First-principles data

interstitial oxygen near the interface between amorphous Al2O3 and the underlying amorphous In3GaZn2O8, 2.4 Å into amorphous In3GaZn2O8 from interface 1, bonded to 2 Ga + 1 O at charge +2 and to 2 Ga + 1 Zn at charge -2 / HSE06 (remark: one site in one model; the defect moves or rebonds away from this site; this method missed its lab check) / A_iso(17O) of the atom with the highest spin population, q = +1: -52.1 MHz
O_i near the interfaces of the HfO2/SiO2/Si(001) stack, 0.1 Å into the amorphous SiO2 from interface 2, the first interface of SiO2 with HfO2, bonded to 1 Hf + 1 O + 1 Si at charge 0, bonded to 1 Hf + 1 Si at charge -2 / HSE06 (remark: one site in one model; its depth differs with its charge; this method missed its lab check) / A_iso(17O) of the atom with the highest spin population, q = -1: -62.5 MHz
N_O near the a-SiO2/a-InGaZnO4 interface, 0.3 Å from interface 1 in a-SiO2, coordinated by 1 In, 1 Si and 1 Zn / HSE06 (remark: one site in one model; this method missed its lab check) / A_iso(17O) of the atom with the highest spin population, q = +2: -44.9 MHz
interstitial fluorine near the interface between amorphous Al2O3 and the underlying amorphous InGaZnO4, a-InGaZnO4, 6.3 Å from interface 2, bonding 2 In (charge +1) / 2 In + 1 Zn (charge -1) / HSE06 (remark: one site in one model; this method missed its lab check) / A_iso(17O) of the atom with the highest spin population, q = 0: -76.1 MHz
interstitial O near the interface of SiO2 on Si3N4, 5.8 Å into the amorphous SiO2 from interface 1, bonded to 1 O + 1 Si at charge 0, bonded to 2 Si at charge -2 / HSE06 (remark: one site in one model; its depth differs with its charge; this method missed its lab check) / A_iso(17O) of the atom with the highest spin population, q = -1: -42.0 MHz
interstitial O near the interface of monoclinic HfO2(001) on amorphous SiO2, 5.2 Å into the amorphous SiO2 from interface 2, bonded to 1 O + 2 Si at charge +1, bonded to 2 Si at charge -2 / HSE06 (remark: one site in one model; this method missed its lab check) / A_iso(17O) of the atom with the highest spin population, q = -1: -50.9 MHz
interstitial oxygen near the interface between amorphous HfO2 and the underlying amorphous In2O3, 3.0 Å deep in the a-HfO2 layer measured from interface 2, with bonds to 3 Hf and 1 O when charged 0, and to 3 Hf when charged -2 / HSE06 (remark: one site in one model; this method missed its lab check) / A_iso(17O) of the atom with the highest spin population, q = -1: -68.2 MHz
O_i near the a-Al2O3/bixbyite In2O3(001) interface, 5.0 Å deep in the a-Al2O3 layer measured from interface 1, with bonds to 2 Al and 1 O when charged 0, and to 3 Al when charged -2 / HSE06 (remark: one site in one model; its depth differs with its charge; this method missed its lab check) / A_iso(17O) of the atom with the highest spin population, q = -1: -47.1 MHz